Calculations on Sr2Ga2O5 [Pbca] with r2SCAN yield a B0 of 80 GPa. Calculations on TiPt5Hg2 [P4/mmm] with r2SCAN yield a B0 of 192 GPa.